With r2SCAN+D3(BJ)-ATM, we obtain for RbSrCO3F [P-6m2] (+2% biaxial strain in the (10-10) plane, other dimensions held) an energy relative to the unstrained structure of 4.708 meV/atom and an average in-plane stress (σxx + σyy)/2 (tensile > 0) of 2.164 GPa.
With MACE-MPA-0+D3(BJ) (machine-learned potential), we obtain for the magnesium zinc oxide MgZnO2 [C2/m] ([010] axis strained uniaxially by -1%) an energy relative to the unstrained structure of 0.752 meV/atom and an applied uniaxial stress (σ > 0 for tension) of -2.505 GPa.
With Tersoff (force field), we obtain for Ge2Si [P-3m1] (-1.5% biaxial strain in the (0001) plane) an energy relative to the unstrained structure of 6.098 meV/atom and an average in-plane stress (σxx + σyy)/2 (tensile > 0) of -3.062 GPa.
Calculations on the yttrium niobium nitride YNbN2 [P6_3/mmc] ((0001) plane strained biaxially by +4.5%, remaining dimensions unchanged) with DFT (PBEsol) yield an energy relative to the unstrained structure of 81.55 meV/atom and an average in-plane stress (σxx + σyy)/2 (tensile > 0) of 22.18 GPa.
With DFT (PBEsol), we obtain for the francium cesium bromide FrCs3Br4 [Cmmm] ((010) plane strained biaxially by -2.25%, remaining dimensions unchanged) an energy relative to the unstrained structure of 5.590 meV/atom and an average in-plane stress (σxx + σyy)/2 (tensile > 0) of -0.909 GPa.
With DFT-LDA, we obtain for the magnesium zinc oxide MgZn2O3 [I-4m2] (ε_biax = -2% in the (001) plane) an energy relative to the unstrained structure of 2.732 meV/atom and an average in-plane stress (σxx + σyy)/2 (tensile > 0) of -1.970 GPa.
Calculations on Mg2BrI3 [Pm] ([010] axis strained uniaxially by +3%) with rVV10 yield an energy relative to the unstrained structure of 3.486 meV/atom and an applied uniaxial stress (σ > 0 for tension) of 1.112 GPa.
With DFT (PBEsol), we obtain for CdZn5S4Se2 [P3m1] (+3.38% shear strain between [11-20] and [1-100]) an energy relative to the unstrained structure of 2.095 meV/atom and a stress in shear of 0.941 GPa.
With r2SCAN meta-GGA, we obtain for the gallium aluminum nitride GaAlN2 [Pmmn] (sheared by +4.5% between the [010] and [001] axes) an energy relative to the unstrained structure of 15.51 meV/atom and a stress in shear of 12.49 GPa.
Calculations on Pb2SnSe2Te [P-3m1] (+4.5% biaxial strain in the (10-10) plane, other dimensions held) with TM yield an energy relative to the unstrained structure of 37.85 meV/atom and an average in-plane stress (σxx + σyy)/2 (tensile > 0) of 4.153 GPa.
Calculations on scandium dioxide [C2/m] ([100] axis strained uniaxially by +1.5%) with optB88-vdW yield an energy relative to the unstrained structure of 1.659 meV/atom and an applied uniaxial stress (σ > 0 for tension) of 3.571 GPa.
Calculations on ZnTi2N MAX phase ([1-100] axis strained uniaxially by -2.4%) with MACE-MPA-0 (machine-learned potential) yield an energy relative to the unstrained structure of 5.042 meV/atom and an applied uniaxial stress (σ > 0 for tension) of -4.943 GPa.
With r2SCAN+D4, we obtain for 3C-SiC [F-43m] (+0.75% shear strain between [110] and [001]) an energy relative to the unstrained structure of 0.476 meV/atom and a stress in shear of 1.979 GPa.
Calculations on MoPt3 [Pmmn] (-1.6% biaxial strain in the (100) plane) with PET-OMat-S (machine-learned potential) yield an energy relative to the unstrained structure of 12.28 meV/atom and an average in-plane stress (σxx + σyy)/2 (tensile > 0) of -8.398 GPa.
With PBEsol+D3(BJ), we obtain for the cadmium zinc tin selenide CdZnSnSe4 [I-4] ((001) plane strained biaxially by +2%, remaining dimensions unchanged) an energy relative to the unstrained structure of 5.080 meV/atom and an average in-plane stress (σxx + σyy)/2 (tensile > 0) of 1.563 GPa.
With PET-OMAD-S (machine-learned potential), we obtain for AlIn4P4Sb [Imm2] ([010] axis strained uniaxially by +1.5%) an energy relative to the unstrained structure of 1.295 meV/atom and an applied uniaxial stress (σ > 0 for tension) of 1.067 GPa.